DFT results

compound  system  theory  remark  result
unsupported 6-cation-layer ZrO₂ (100) slab cleaved from the antipolar Pbca phase  indexed with a = 10.1 Å, b = 5.3 Å, c = 5.1 Å, coverage of 4 H₂O per 27 Å² on each surface  r2SCAN+rVV10  not checked against measurements  mean cation Bader charge QB in cation layer 1 from the surface, averaged over the upper and lower faces 2.69 e; mean cation Bader charge QB in cation layer 2 from the surface, averaged over the upper and lower faces 2.68 e; mean cation Bader charge QB in cation layer 3 from the surface, averaged over the upper and lower faces 2.68 e
M-phase (P21/c) HfO₂ (011) film with 8 layers of metal ions and vacuum on both sides  bare slab subjected to a biaxial strain of -1.5%  r2SCAN+rVV10  not checked against measurements  mean cation Bader charge QB in cation layer 1 from the surface, averaged over the upper and lower faces 2.58 e; mean cation Bader charge QB in cation layer 2 from the surface, averaged over the upper and lower faces 2.62 e; mean cation Bader charge QB in cation layer 3 from the surface, averaged over the upper and lower faces 2.65 e; mean cation Bader charge QB in cation layer 4 from the surface, averaged over the upper and lower faces 2.65 e
(101̄0) slab in vacuum with 2 cation layers cleaved from bulk wurtzite GaN (space group P6_3mc)  pristine surface  r2SCAN+rVV10  not checked against measurements; the film left that phase as it relaxed, and what it became depends on the search  mean cation Bader charge QB in cation layer 1 from the surface, averaged over the upper and lower faces 1.59 e
freestanding Hf₀.₅Zr₀.₅O₂ membrane with (001) faces and 6 cation layers, derived from the polar oIII polymorph (Pca2_1)  polar axis c, Hf and Zr in alternate planes, at +1.5% biaxial strain, with 1 × (OH⁻ added on the positive face and H⁺ added on the negative face) per 27 Å² cell  r2SCAN+rVV10  not checked against measurements  average cation Bader charge in cation layer 1 (counted from the positive polar surface) 2.63 e; average cation Bader charge in cation layer 2 (counted from the positive polar surface) 2.67 e; average cation Bader charge in cation layer 3 (counted from the positive polar surface) 2.68 e; average cation Bader charge in cation layer 4 (counted from the positive polar surface) 2.67 e; average cation Bader charge in cation layer 5 (counted from the positive polar surface) 2.67 e; average cation Bader charge in cation layer 6 (counted from the positive polar surface) 2.62 e
(112̄0) slab in vacuum with 10 cation layers cleaved from bulk wurtzite ZnO (space group P6_3mc)  bare slab subjected to a biaxial strain of -2%  r2SCAN+rVV10  not checked against measurements  mean cation Bader charge QB in cation layer 1 from the surface, averaged over the upper and lower faces 1.22 e; mean cation Bader charge QB in cation layer 2 from the surface, averaged over the upper and lower faces 1.26 e; mean cation Bader charge QB in cation layer 3 from the surface, averaged over the upper and lower faces 1.27 e; mean cation Bader charge QB in cation layer 4 from the surface, averaged over the upper and lower faces 1.27 e; mean cation Bader charge QB in cation layer 5 from the surface, averaged over the upper and lower faces 1.27 e
freestanding (001)-oriented rutile TiO₂ (P42/mnm) film 10 cation layers thick  2×2 cell, with 2 × (O replaced by 2 F) on each face per 84 Å² cell  r2SCAN+rVV10  not checked against measurements  mean cation Bader charge QB in cation layer 1 from the surface, averaged over the upper and lower faces 2.28 e; mean cation Bader charge QB in cation layer 2 from the surface, averaged over the upper and lower faces 2.35 e; mean cation Bader charge QB in cation layer 3 from the surface, averaged over the upper and lower faces 2.34 e; mean cation Bader charge QB in cation layer 4 from the surface, averaged over the upper and lower faces 2.35 e; mean cation Bader charge QB in cation layer 5 from the surface, averaged over the upper and lower faces 2.35 e
a free-standing (110) film of 10 cation layers cut from zinc blende (F-43m) AlN  indexed on a 4.4 × 4.4 × 4.4 Å cell, bare  r2SCAN+rVV10  not checked against measurements  mean cation Bader charge QB in cation layer 1 from the surface, averaged over the upper and lower faces 2.35 e; mean cation Bader charge QB in cation layer 2 from the surface, averaged over the upper and lower faces 2.41 e; mean cation Bader charge QB in cation layer 3 from the surface, averaged over the upper and lower faces 2.40 e; mean cation Bader charge QB in cation layer 4 from the surface, averaged over the upper and lower faces 2.41 e; mean cation Bader charge QB in cation layer 5 from the surface, averaged over the upper and lower faces 2.41 e